DFT results

We ran DFT (r2SCAN) on Zn₂AgBa₂ (C2/m, No. 12) and found that its bulk resistivity times mean free path along the axis where the product is largest is 33.7 ×10⁻¹⁶ Ω m².
We ran DFT (r2SCAN) on Au₂Zr₃ (P4/mmm, No. 123) and found that its number of electrons in occupied 4d states per Zr atom is 3.1, its EF-referenced center of mass of the occupied Zr 4d partial DOS is -1.79 eV, its number of electrons in occupied 5d states per Au atom is 9.5 and its EF-referenced center of mass of the occupied Au 5d partial DOS is -5.18 eV.
When Pt₃Sc₂Ge₂ (Pbam, No. 55) is calculated with DFT (r2SCAN), the cell volume per atom is 16.8 Å³/atom.
When GdHS (P6₃/mmc, No. 194) is calculated with DFT (r2SCAN), the magnetic moment is 0.00 μB/atom.
When IrPt2Ag (R-3m) is calculated with DFT (r2SCAN), the average Bader charge of Ir is 0.11 e, the average Bader charge of Pt is -0.15 e and the average Bader charge of Ag is 0.18 e.
When Ba2(O2)F2 (C2/m) is calculated with DFT (r2SCAN), the pressure coefficient of the band gap dE_g/dP is 17.9 meV/GPa, the theoretical ∂Eg/∂(ln V) is -1.21 eV, the theoretical hydrostatic deformation potential of the lowest direct gap (dE/d ln V) is -1.21 eV and the incompressibility K is 67.4 GPa.
We ran DFT (r2SCAN) on Cu₂HfSc₃ (P4mm, No. 99) and found that its Sc–Cu nearest-neighbor distance is 2.78 Å and its Hf–Cu nearest-neighbor distance is 2.80 Å.
When BaMg3Pb2 (C2/m) is calculated with DFT (r2SCAN), the Vzz(Ba) is 3.50 ×10²¹ V/m², the EFG asymmetry parameter η at the Ba site is 0.53, the magnitude of CQ(Ba) is 20.0 MHz and the frequency of the uppermost Ba NQR line is 10.5 MHz.
We ran DFT (r2SCAN) on LaCeO2Te (I4mm) and found that its number of electrons in occupied 5d states per La atom is 1.4, its band center ε_5d − E_VBM of occupied La states is -4.64 eV, its number of electrons in occupied 4f states per La atom is 0.2, its band center ε_4f − E_VBM of occupied La states is -3.88 eV, its number of electrons in occupied 5d states per Ce atom is 1.3 and its band center ε_5d − E_VBM of occupied Ce states is -4.67 eV.
We ran DFT (r2SCAN) on IrRhTiSc (F4̄3m, No. 216) and found that its DOS at EF with SOC is 0.80 per eV per atom and its atomisation energy per atom including spin-orbit effects is 6.02 eV/atom.
We ran r2SCAN+rVV10 on Na2LiI2Br (Cmc21) and found that its electron effective mass mn* (density of states) is 0.31 m₀, its effective density of states in the conduction band at room temperature is 4.4e+18 cm^-3, its spacing of the two lowest CBs is 0.82 eV, its mh is 1.8 m₀, its DOS effective mass m*_DOS (holes) is 3.1 m₀ and its effective density of states in the valence band at room temperature is 1.4e+20 cm^-3.
When RuNi₂Nb (P4/mmm, No. 123) is calculated with DFT (r2SCAN), the Js is 0.13 T and the Fermi-level spin polarization is -58 %.
When PtRhNiHf (Pmmm, No. 47) is calculated with DFT (r2SCAN), the partial DOS of Hf 5d states at EF per eV and Hf atom is 0.11, the partial DOS of Ni 3d states at EF per eV and Ni atom is 0.70, the partial DOS of Rh 4d states at EF per eV and Rh atom is 0.46 and the partial DOS of Pt 5d states at EF per eV and Pt atom is 0.26.
We ran r2SCAN+rVV10 on C12H8F3N3O (P-1) and found that its electron effective mass mn* (density of states) is 10 m₀, its effective density of states in the conduction band at room temperature is 8.5e+20 cm^-3, its spacing of the two lowest CBs is 0.04 eV, its mh is 8.7 m₀, its DOS effective mass m*_DOS (holes) is 10 m₀ and its effective density of states in the valence band at room temperature is 7.9e+20 cm^-3.
We ran DFT (r2SCAN) on LiAgIn2S4 (I-42m) and found that its energy above the convex hull is 6 meV/atom, its cohesive energy is 3.48 eV/atom and its mass per unit volume is 4.16 g/cm³.
We ran r2SCAN+U on VMg₃₀CaO₃₂ (P4/mmm, No. 123) and found that its electron effective mass mn* (density of states) is 0.26 m₀, its effective density of states in the conduction band at room temperature is 3.3e+18 cm^-3, its energy of the next same-spin conduction band above the lowest conduction band is 1.56 eV, its energy separation to the opposite-spin conduction band minimum is 0.05 eV, its DOS effective mass m*_DOS (holes) is 20 m₀ and its effective density of states in the valence band at room temperature is 2.2e+21 cm^-3.
We ran DFT (r2SCAN) on BiTi₃ (Pm3̄n, No. 223) and found that its partial DOS of Ti 3d states at EF per eV and Ti atom is 0.63, its partial DOS of Bi 6s states at EF per eV and Bi atom is 0.003 and its partial DOS of Bi 6p states at EF per eV and Bi atom is 0.054.
We ran r2SCAN+rVV10 on C₅H₈O₃ (C2/c, No. 15) and found that its avg. Bader vol. (C) is 7.3 Å3, its avg. Bader vol. (H) is 6.2 Å3 and its avg. Bader vol. (O) is 14.9 Å3.
When C₆H₄KNO₃ (P2₁/c, No. 14) is calculated with r2SCAN+rVV10, the magnitude of CQ(N) is 1.10 MHz and the frequency of the uppermost N NQR line is 1.09 MHz.
When CaAg2Zn (Pnma) is calculated with DFT (r2SCAN), the E_form is -0.26 eV/atom.
When Pt₃ThSi (I4mm, No. 107) is calculated with DFT (r2SCAN), the Re εr at 633 nm wavelength is 1.3 and the absorptive part ε2 of the complex permittivity for 633 nm light is 11.
When PaCd₃Na₄O₈ (R3̄m, No. 166) is calculated with DFT (r2SCAN), the Curie temp. is 133 K, the magnetic ordering temperature in the mean-field approximation is 241 K, the Curie-Weiss temperature θCW is 241 K and the magnon energy bandwidth is 432 meV.
We ran DFT (r2SCAN) on AcMg₃Cs₂F₁₂ (R3̄m, No. 166) and found that its E_form is -3.55 eV/atom.
When Ba₃S₅H₄ (P3̄m1, No. 164) is calculated with r2SCAN+rVV10 shifted to the HSE06 gap, the direct absorption onset at α = 1 μm⁻¹ is 4.02 eV, the theoretical offset of the absorption onset above the band gap is 0.18 eV, the direct absorption onset at α = 10 μm⁻¹ is 4.12 eV, the direct absorption coefficient at 589 nm is 0.00 per μm and the ideal solar cell efficiency η (thickness L = 0.5 μm, direct absorption) is 0.0 %.